First-principles data

Fe4HfMg (space group F-43m)
functional: TM
mean density of states in a window of roughly ±0.4 eV centred on E_F: 0.842 states/eV per atom
spin polarization near the Fermi level: -8.29 %
largest single-site spin moment (m_max): 1.705 μB

Al4CuPd3La2 (space group P-4m2)
functional: vdW-DF-C09
mean density of states in a window of roughly ±0.4 eV centred on E_F: 0.725 states/eV per atom

ZrCu5 (space group P6/mmm), Hf substituting for Zr, 1 in 6
functional: DFT-PBEsol
mean density of states in a window of roughly ±0.4 eV centred on E_F: 0.690 states/eV per atom

PtTe2 (space group P-3m1), substitutional cobalt impurity at the platinum site, 1 of 9 replaced
functional: OFR2
mean density of states in a window of roughly ±0.4 eV centred on E_F: 0.341 states/eV per atom

Cu3Ag5 (space group R-3m)
functional: DFT (r2SCAN)
mean density of states in a window of roughly ±0.4 eV centred on E_F: 0.272 states/eV per atom

InWO4 (space group Cmmm), neutral vacancy on the tungsten sublattice, 24 atoms per supercell
functional: DFT-PBEsol
mean density of states in a window of roughly ±0.4 eV centred on E_F: 0.569 states/eV per atom

CuBaSi (space group P213), neutral silicon-on-copper antisite, 24 atoms per supercell
functional: DFT (r2SCAN)
mean density of states in a window of roughly ±0.4 eV centred on E_F: 0.512 states/eV per atom

Ru6ZrP4 (space group P-6m2), neutral vacancy on the phosphorus sublattice (6-fold site), 33 atoms per supercell
functional: r2SCAN+SOC
mean density of states in a window of roughly ±0.4 eV centred on E_F: 0.463 states/eV per atom